MgAg2In in Fm-3m, on the lattice of LiAg2In; PBEsol; lowest zone-centre optic mode frequency (negative when imaginary): 103.3 cm⁻¹
B2 ScRu in Pm-3m; PBEsol; calculated Eg: 0.00 eV